Calculated properties

* 1T-ZrSe2 in P-3m1, Al on Zr's site: DD-RSH-CAM (0/-1) acceptor level above the valence band 0.00 eV, (0/-1) acceptor level below the conduction band 0.99 eV
* ZnInGaO4 in R3m, Ir on In's site: DFT-HSE06 (+2/+1) double donor level above the valence band 0.70 eV, (+2/+1) double donor level below the conduction band 2.33 eV, (+1/0) donor level above the valence band 1.79 eV, (+1/0) donor level below the conduction band 1.24 eV
* MgPdPt2O6 in Cmmm, O vacancy, site 8p at 0.21 0.37 0: DFT-HSE06 (0/-1) acceptor level above the valence band 1.19 eV, (0/-1) acceptor level below the conduction band 0.98 eV, (-1/-2) double acceptor level above the valence band 2.00 eV, (-1/-2) double acceptor level below the conduction band 0.16 eV
* yttrium metaborate in No. 72, vacant boron site (VB), site 4b at 0.5 0 0.25: r²SCAN with HSE06 band edges (remark: further charges may be stable) (+2/+1) double donor level above the valence band 0.54 eV, (+2/+1) double donor level below the conduction band 6.39 eV, (+1/0) donor level above the valence band 1.24 eV, (+1/0) donor level below the conduction band 5.69 eV, (-2/-3) triple acceptor level above the valence band 3.21 eV, (-2/-3) triple acceptor level below the conduction band 3.71 eV